DFT results

Q: What does r²SCAN give for PtNi2Fe5 in I4/mmm?
A: The density of states at the Fermi energy is 0.59 per eV per atom.

Q: What does r²SCAN give for Sn2Pd6Sc in C2/m?
A: The density of states at the Fermi energy is 0.34 per eV per atom.

Q: What does r²SCAN give for BaCaAu4 in P6/mmm?
A: The density of states at the Fermi energy is 0.28 per eV per atom.

Task: estimate the r²SCAN result for V6BP2 in P-62m.
Answer: density of states at the Fermi energy 0.59 per eV per atom